Calculations on interstitial H in Mg3Sb2 (P-3m1) (in the growth that favours it most) with r²SCAN+rVV10 with HSE06 band edges yield a defect formation energy at the valence band maximum (q = +1) of 1.59 eV and a defect formation energy at the valence band maximum (q = -1) of 1.93 eV.

Calculations on O on the N site (O_N) in Mg2ZnN2 (I4/mmm) with r²SCAN with HSE06 band edges (remark: further charges may be stable) yield a donor ionization energy (1+/0) of 0.04 eV.